Compound  Symmetry  Case  Method  Result
thortveitite-type Sc2Ge2O7  -  -  AM05  computed minimum vertical band gap 4.512 eV
Ba-Mg-Cu-Ag compound Ba4Mg4Cu3Ag  I4mm, #107  -  r²SCAN  mean atomic volume 30.7 A^3/atom
HgSb2Se2Cl2  C2/m, #12  biaxial ε∥ = +1.6%, (001) plane  evGW@r2SCAN  computed bandgap 1.81 eV
Ba-Pd compound Ba2Pd  I4/mmm, #139  using the Sr2Pd cell parameters  HSE06  density of states within about 0.2 eV of the Fermi energy 0.673 states/eV per atom; average band velocity magnitude at EF 3.458 10⁵ m/s